| Compound | Symmetry | System | Functional | Remark | Result |
|---|---|---|---|---|---|
| TiNb2NiCu6 | P4mm | - | AM05 | - | density of states within about 0.2 eV of the Fermi level 0.823 states/eV per atom |
| C49 hafnium digermanide | - | uniaxial [001] strain of +2% | r²SCAN | - | density of states within about 0.2 eV of the Fermi level 0.272 states/eV per atom; energy relative to the unstrained cell 4.101 meV/atom; uniaxial stress, positive in tension 3.608 GPa |
| niobium disulfide | R3̄m, no. 166 | - | r2SCAN+rVV10 | - | density of states within about 0.2 eV of the Fermi level 0.612 states/eV per atom; mean Fermi velocity 4.404 10⁵ m/s |
| 6R-tantalum diselenide | - | (0001) plane strained biaxially by +0.5% | rVV10 | - | density of states within about 0.2 eV of the Fermi level 0.670 states/eV per atom; energy relative to the unstrained cell 0.588 meV/atom; mean in-plane stress, positive in tension 0.837 GPa |
| YPd₂Sn₂ | I4/mmm, no. 139 | - | PBEsol+SOC | - | density of states within about 0.2 eV of the Fermi level 0.535 states/eV per atom |
| Ta₄TiCrFe₂ | P4/mmm, no. 123 | same cell size and shape as Ta₄TiNbFe₂ | r²SCAN | doubtful | density of states within about 0.2 eV of the Fermi level 0.653 states/eV per atom; spin polarisation near the Fermi level 26.43 %; largest spin moment on one atom 1.608 μB; orbital moment of the most magnetic element 0.039 μB |
| TaSn₂ | P6₂22, no. 180 | - | BLYP | - | density of states within about 0.2 eV of the Fermi level 0.498 states/eV per atom |
| BaCa₂NP | P4/mmm, no. 123 | same cell size and shape as SrCa₂NP | rSCAN | - | density of states within about 0.2 eV of the Fermi level 0.105 states/eV per atom |
| SrIrNi | Imma, no. 74 | uniaxial [100] strain of +1.6% | r2SCAN-L | - | density of states within about 0.2 eV of the Fermi level 0.766 states/eV per atom |
| ruthenium(IV) oxide | P4₂/mnm, no. 136 | shear strain of +4.5% between the [110] and [001] directions | HSE | - | density of states within about 0.2 eV of the Fermi level 0.182 states/eV per atom |
| MgTaPdAu | P4mm, no. 99 | - | optB88-vdW | - | density of states within about 0.2 eV of the Fermi level 0.616 states/eV per atom; mean Fermi velocity 5.216 10⁵ m/s |
| Sc₂PtPdGa₂ | P6̄m2, no. 187 | same cell size and shape as Ti₂PtPdGa₂ | GGA-PBEsol | - | density of states within about 0.2 eV of the Fermi level 0.572 states/eV per atom |
| manganese | P6₃/mmc, no. 194 | - | GGA-PBEsol | - | density of states within about 0.2 eV of the Fermi level 1.319 states/eV per atom |
| A15 Ta₃Au | Pm3̄n, no. 223 | +2.4% strain along [110], no Poisson relaxation | GGA-PBEsol | - | density of states within about 0.2 eV of the Fermi level 1.465 states/eV per atom; energy relative to the unstrained cell 8.571 meV/atom; uniaxial stress, positive in tension 6.806 GPa |
| MnP-type NiSi | Pnma | +6.75% shear strain between [001] and [010] | DFT-LDA | - | density of states within about 0.2 eV of the Fermi level 0.310 states/eV per atom |
| body-centered cubic tantalum | - | - | GGA-PBEsol | - | density of states within about 0.2 eV of the Fermi level 1.329 states/eV per atom; mean Fermi velocity 6.071 10⁵ m/s |
| IrPtCo3Al5 | P4mm | - | GGA-PBEsol | doubtful | density of states within about 0.2 eV of the Fermi level 0.392 states/eV per atom |
| Ti₂ZrSeTe₅ | P3m1, no. 156 | - | r2SCAN+D3(BJ) | - | density of states within about 0.2 eV of the Fermi level 0.376 states/eV per atom |
| V₂O | P3̄m1, no. 164 | - | vdW-DF-cx | - | density of states within about 0.2 eV of the Fermi level 0.696 states/eV per atom; mean Fermi velocity 2.448 10⁵ m/s |
| Ta₂GaSe₂ | R3̄m, no. 166 | (0001)-plane biaxial strain: +1.5%, cell clamped out of plane | r2SCAN+D3(BJ) | - | density of states within about 0.2 eV of the Fermi level 0.444 states/eV per atom; energy relative to the unstrained cell 5.413 meV/atom; mean in-plane stress, positive in tension 2.858 GPa |
| CaFe2C2 | I4/mmm | - | DFT-LDA | - | density of states within about 0.2 eV of the Fermi level 0.526 states/eV per atom |
| Ti₅Mg₃ | Cmmm, no. 65 | - | r2SCAN+SOC | - | density of states within about 0.2 eV of the Fermi level 1.363 states/eV per atom |
| NbAu | P4/mmm, no. 123 | - | HISS | - | density of states within about 0.2 eV of the Fermi level 0.515 states/eV per atom; mean Fermi velocity 7.334 10⁵ m/s |
| In3S4 | C2/m | - | MS0 | - | density of states within about 0.2 eV of the Fermi level 0.161 states/eV per atom |